First-principles data

Ca47Sc2Al17 in P1 was studied in DFT-r2SCAN, where its D_calc equals 1.90 g/cm³, its E_hull (compound itself excluded from the hull) equals 35 meV/atom, its cohesive energy equals 2.68 eV/atom and its N(EF) equals 0.30 per eV per atom. Within r2SCAN+rVV10, InRh₂Zn in Fm3̄m, #225 is found to have a D_calc of 10.88 g/cm³, an E_hull (compound itself excluded from the hull) of -9 meV/atom, a cohesive energy of 4.51 eV/atom and a N(EF) of 0.31 per eV per atom. HgIn₂SSe₃ in R3̄m, #166 (spin-restricted) was studied in r2SCAN+rVV10, where its D_calc equals 6.48 g/cm³ and its cohesive energy equals 3.04 eV/atom. Within DFT-r2SCAN, Cu₂O₄Pd in C2/m, #12 is found to have a D_calc of 6.38 g/cm³, an E_hull (compound itself excluded from the hull) of 12 meV/atom, a cohesive energy of 3.95 eV/atom and a N(EF) of 0.40 per eV per atom. Within DFT-r2SCAN, wurtzite AlAs in P63mc is found to have a D_calc of 3.70 g/cm³, an E_hull (compound itself excluded from the hull) of 6 meV/atom and a cohesive energy of 3.85 eV/atom. Experimentally, AlAs (F-43m) has a cohesive energy of 178 kcal/mol. Experimentally, AlAs (phase not stated) has a density of 3760 kg/m³ (4 K). Within DFT-r2SCAN, CNb₂Zn in P6₃/mmc, #194 is found to have a D_calc of 7.52 g/cm³, an E_hull (compound itself excluded from the hull) of 81 meV/atom, a cohesive energy of 5.92 eV/atom and a N(EF) of 0.30 per eV per atom. α-cerium in Fm3̄m, #225 was studied in DFT-r2SCAN, where its D_calc equals 9.17 g/cm³, its E_hull (compound itself excluded from the hull) equals 1 meV/atom, its cohesive energy equals 3.97 eV/atom and its N(EF) equals 1.59 per eV per atom. When Ce (fcc, Fm-3m) is measured, the cohesive energy is 4.32 eV per atom. When Ce (β (hexagonal), P63/mmc) is measured, the density is 6.66 g/cm³ (293 K). Ti6Nb2C7 in P4332 was studied in DFT-r2SCAN, where its D_calc equals 5.51 g/cm³, its E_hull (compound itself excluded from the hull) equals -23 meV/atom, its cohesive energy equals 7.23 eV/atom and its N(EF) equals 0.34 per eV per atom. Within DFT-PBEsol, Mg₁₁SiY₂ in P4/nmm, #129 is found to have a D_calc of 2.46 g/cm³, an E_hull (compound itself excluded from the hull) of 72 meV/atom and a N(EF) of 0.57 per eV per atom. AlAsBeS₄Zn₃ in P1, #1 was studied in DFT-r2SCAN, where its D_calc equals 3.79 g/cm³, its E_hull (compound itself excluded from the hull) equals 38 meV/atom and its cohesive energy equals 3.57 eV/atom. As₄Be₂GeSn in P222₁, #17 was studied in r2SCAN+rVV10, where its D_calc equals 5.08 g/cm³, its E_hull (compound itself excluded from the hull) equals 13 meV/atom and its cohesive energy equals 3.68 eV/atom. Within DFT-r2SCAN, AlIrMnTi in I4̄m2, #119 is found to have a D_calc of 9.28 g/cm³, an E_hull (compound itself excluded from the hull) of -16 meV/atom and a cohesive energy of 5.40 eV/atom. Fe3CuAl4 in P4/mmm was studied in DFT-r2SCAN, where its D_calc equals 5.56 g/cm³, its E_hull (compound itself excluded from the hull) equals 28 meV/atom, its cohesive energy equals 4.25 eV/atom and its N(EF) equals 0.21 per eV per atom. Within DFT-r2SCAN, CuLi₅O₄ in C2/m, #12 is found to have a D_calc of 2.87 g/cm³, an E_hull (compound itself excluded from the hull) of 7 meV/atom and a cohesive energy of 4.04 eV/atom. Ag₁₆Al₇Ga₈LaSe₃₂ in P4̄, #81 was studied in DFT-r2SCAN, where its D_calc equals 5.29 g/cm³, its E_hull (compound itself excluded from the hull) equals 25 meV/atom and its cohesive energy equals 3.46 eV/atom. Within DFT-r2SCAN, Cu2Ga2Al4TeS9 in P1 is found to have a D_calc of 3.46 g/cm³, an E_hull (compound itself excluded from the hull) of 50 meV/atom and a cohesive energy of 4.07 eV/atom.